Simulation summary

[RPBE//rev-vdW-DF2] atomic H adsorbed on Mo(110) precovered with 6.8 N per nm², 1.75 nm² cell (remark: the same calculation in rev-vdW-DF2 missed its lab check on clean surfaces): reaction energy of formation from gaseous H₂ = -0.42 eV
[DFT-HSE06] amorphous gallium zinc oxide (Ga:Zn = 1:2 in atomic ratio) with interstitial hydrogen, site average, E_F at the conduction-band edge, referenced to ½H₂ (remark: a learned potential made the glass; not checked against measurements): defect formation energy, q = +1 = -0.33 eV, q = -1 formation energy (hydride-only data for q = -1) = 0.54 eV
[r²SCAN+rVV10//rev-vdW-DF2] CHC adsorbed on Ru(0001) precovered with 3.9 O per nm², 1.02 nm² cell (remark: the same calculation in rev-vdW-DF2 missed its lab check on clean surfaces): formation energy ΔE_f with respect to gaseous CH₄ and H₂ = 2.73 eV, shift in adsorption energy vs. the clean surface (positive if weaker) = 0.74 eV
[r²SCAN+rVV10//rev-vdW-DF2] adsorbed SiHBr₂ on Si–Ti-terminated C54-TiSi₂(131) (lattice constants ordered a < b < c) (remark: the same calculation in rev-vdW-DF2 missed its lab check; some starts fell apart, so it may be short-lived): reaction energy to form it from the gases HBr, SiH₄ and H₂ = -3.78 eV
[DFT-r2SCAN] nickel monosilicide in Pnma, neutral vacant Ni site (VNi) (remark: not checked against measurements): defect formation energy with the Ni chemical potential set to bulk Ni = 2.06 eV
[DFT-HSE06] F on O's site in amorphous In-Zn oxide (In:Zn = 5:1), at an O site originally bonded to Zn at 2.07 Å, In at 2.16 Å, In at 2.19 Å, In at 2.33 Å, Fermi level at the conduction band minimum, against ½F2 and ½O2 (remark: a learned potential made the glass; not checked against measurements; one site in one model; includes a lasting rearrangement of the glass): defect formation energy, q = -1 = 0.93 eV
[HISS] O-site N dopant in amorphous InGaZnO (In/Ga/Zn = 1/1/4), E_F = E_CBM, chemical potentials from ½N₂ and ½O₂, O site with bonds of 1.84 Å to Ga, 1.99 and 2.25 Å to Zn and 2.18 Å to In before substitution (remark: a learned potential made the glass; not checked against measurements, and a related check on crystals missed; a single hole may be bound too weakly; one site in one model): defect formation energy, q = 0 = 4.79 eV
[DFT-r2SCAN] low-density amorphous InGaZnO₄ (mass density 4.75 g/cm³) containing an Cl_i defect, E_F = E_CBM, with respect to ½Cl₂, site geometry at charge -1: chloride ion, d(Cl–In) = 2.56 and 2.74 Å (remark: a learned potential made the glass; not checked against measurements; one site in one model): defect formation energy, q = -1 = -1.89 eV
[optB88-vdW//rev-vdW-DF2] CH₃CH(CH₃)NC(CH₃)NC(CH₂)CH₃/CoSi(100) with mixed Co/Si termination (remark: the same calculation in rev-vdW-DF2 missed its lab check): reaction energy to form it from the gases CH₄, NH₃ and H₂ = 4.93 eV
[DFT-r2SCAN] interstitial O near the interface of SiO2 on Si(001) under 1.5% biaxial compression, 8.1 Å into the Si from interface 1, bonded to 2 Si at charge 0, Fermi level at the VBM of Si, against O2 molecules (remark: one site in one model; not converged with the cell's size; not checked against measurements): formation energy (q = 0) = -2.90 eV
[DD-PBE0] Cl interstitial in 4:2:3 (In:Ga:Zn) amorphous In-Ga-Zn oxide, site that at charge -1 holds Cl as chloride bridging three Zn cations at 2.39, 2.44 and 2.54 Å, Fermi energy at the conduction band bottom, half of one Cl₂ molecule as reference (remark: a learned potential made the glass; not checked against measurements; one site in one model): defect formation energy, q = -1 = -1.03 eV
[RPBE//rev-vdW-DF2] CCH₂CHC/Ir(211) adsorption system (remark: the same calculation in rev-vdW-DF2 missed its lab check): formation energy ΔE_f with respect to gaseous CH₄ and H₂ = 4.63 eV